At the PBEsol level, polar Pca2₁ HfO<sub>2</sub> containing La on 12.5% of cation sites together with compensating O-site vacancies on 3.12% of O sites (single-domain (111) epitaxial film at 0% in-plane biaxial strain, single Hf<sub>28</sub>La<sub>4</sub>O<sub>62</sub> SQS, 1 ∥ long axis, 3 ∥ polarization defined relative to the fluorite phase) (remark: not checked against measurements) shows a 33 component of the piezoelectric stress tensor e of -0.27 C m⁻², a 31 component of the piezoelectric stress tensor e of -0.83 C m⁻², a 32 component of the piezoelectric stress tensor e of -1.00 C m⁻², a 15 component of the piezoelectric stress tensor e of 0.00 C m⁻² and a 24 component of the piezoelectric stress tensor e of 0.64 C m⁻².

At the LDA level, polar orthorhombic (Pca21) ZrO<sub>2</sub> ((101) thin film under -1% epitaxial strain, equal biaxial, single-domain, Cartesian 1 along the longest lattice vector, 3 along +P with fluorite as the zero of polarization) (remark: not checked against measurements) shows a 33 component of the piezoelectric stress tensor e of -1.95 C m⁻², a 31 component of the piezoelectric stress tensor e of -1.13 C m⁻², a 32 component of the piezoelectric stress tensor e of -1.91 C m⁻², a 15 component of the piezoelectric stress tensor e of -0.18 C m⁻² and a 24 component of the piezoelectric stress tensor e of 0.75 C m⁻².

At the PBEsol level, (Li, Ti)-codoped w-AlN with Li on 4.17% and Ti on 8.33% of cation sites (fully relaxed, single Al<sub>42</sub>Ti<sub>4</sub>Li<sub>2</sub>N<sub>48</sub> SQS, single domain) (remark: not checked against measurements) shows a 33 component of the piezoelectric stress tensor e of 1.74 C m⁻², a 31 component of the piezoelectric stress tensor e of -0.61 C m⁻², a 15 component of the piezoelectric stress tensor e of -0.29 C m⁻² and a clamped-film piezoelectric coefficient e<sub>31</sub>,f of -1.27 C m⁻².

According to PBEsol, (Zn, Hf)-codoped w-AlN with Zn on 8.33% and Hf on 8.33% of cation sites (fully relaxed, single Al<sub>40</sub>Zn<sub>4</sub>Hf<sub>4</sub>N<sub>48</sub> SQS, single domain) (remark: not checked against measurements) has a 33 component of the piezoelectric stress tensor e of 1.85 C m⁻², a 31 component of the piezoelectric stress tensor e of -0.70 C m⁻², a 15 component of the piezoelectric stress tensor e of -0.33 C m⁻² and a clamped-film piezoelectric coefficient e<sub>31</sub>,f of -1.42 C m⁻².

At the r2SCAN level, wurtzite-type Al<sub>0.75</sub>Sc<sub>0.25</sub>N containing Hf at 6.25% of cation sites and charge-balancing cation vacancies at 2.08% of cation sites ((0001) layer biaxially strained by +2%, one quasi-random Al<sub>32</sub>Sc<sub>12</sub>Hf<sub>3</sub>N<sub>48</sub> structure, one polar domain) (remark: not checked against measurements; functionals disagree widely) shows a 33 component of the piezoelectric stress tensor e of 3.20 C m⁻².

At the r2SCAN level, In-doped wurtzite Al<sub>0.67</sub>Sc<sub>0.33</sub>N with In on 12.5% of cation sites (fully relaxed, single Al<sub>26</sub>Sc<sub>16</sub>In<sub>6</sub>N<sub>48</sub> SQS, single domain) (remark: not checked against measurements) shows a 33 component of the piezoelectric stress tensor e of 2.24 C m⁻², a 31 component of the piezoelectric stress tensor e of -0.67 C m⁻², a 15 component of the piezoelectric stress tensor e of -0.25 C m⁻² and a clamped-film piezoelectric coefficient e<sub>31</sub>,f of -2.00 C m⁻².

According to r2SCAN, In-doped wurtzite Ga<sub>0.75</sub>Sc<sub>0.25</sub>N with In on 8.33% of cation sites (fully relaxed, single Ga<sub>32</sub>Sc<sub>12</sub>In<sub>4</sub>N<sub>48</sub> SQS, single domain) (remark: not checked against measurements) has a 33 component of the piezoelectric stress tensor e of 1.44 C m⁻², a 31 component of the piezoelectric stress tensor e of -0.49 C m⁻², a 15 component of the piezoelectric stress tensor e of -0.27 C m⁻² and a clamped-film piezoelectric coefficient e<sub>31</sub>,f of -1.14 C m⁻².

At the r²SCAN+rVV10 level, polar Pca2₁ ZrO<sub>2</sub> containing Lu on 6.25% of cation sites together with compensating O-site vacancies on 1.56% of O sites (single-domain (001) epitaxial film at -2% in-plane biaxial strain, single Zr<sub>30</sub>Lu<sub>2</sub>O<sub>63</sub> SQS, 1 ∥ long axis, 3 ∥ polarization defined relative to the fluorite phase) (remark: not checked against measurements; functionals disagree widely) shows a 33 component of the piezoelectric stress tensor e of -0.83 C m⁻².